[r2SCAN on HSE06 geometries] monoclinic HfO2, Nb_Hf–Vac_O complex, charge -2, spin 1/2, on the O site with 4 Hf at a mean 2.20 Å, about C1 symmetry, nucleus: Hf with 6 O at 2.10 to 2.22 Å, 3.09 Å from the atom with the most spin (remark: hardly checked against measurements for such a metal; the isotropic part lacks core polarization): ¹⁷⁷Hf isotropic hyperfine parameter a_iso = 26.6 MHz, dipolar ¹⁷⁷Hf hyperfine coupling constant T (A∥ = a_iso + 2T) = -2.33 MHz
[PBEsol on HSE06 geometries] ordered Hf0.5Zr0.5O2 (Pc, #7), F_O–Ti_Hf complex, polar orthorhombic phase, Hf and Zr in alternate (001) planes, charge +2, spin 1/2, on the O site with 1 Hf and 2 Zr at a mean 2.11 Å, about C1 symmetry, nucleus: Hf with 7 O at 2.11 to 2.22 Å, 2.16 Å from the atom with the most spin (remark: hardly checked against measurements for such a metal; the isotropic part lacks core polarization): ¹⁷⁷Hf isotropic hyperfine parameter a_iso = -12.6 MHz, dipolar ¹⁷⁷Hf hyperfine coupling constant T (A∥ = a_iso + 2T) = -0.34 MHz
[DD-PBE0 on HSE06 geometries] zircon-type HfSiO4, F_O–P_Si complex, charge -1, spin 1/2, about C1 symmetry, nucleus: Hf with 8 O at 2.04 to 2.29 Å, 3.46 Å from the atom with the most spin (remark: this charge is never the stable one; the isotropic part lacks core polarization): ¹⁷⁷Hf isotropic hyperfine parameter a_iso = -4.73 MHz, dipolar ¹⁷⁷Hf hyperfine coupling constant T (A∥ = a_iso + 2T) = -0.19 MHz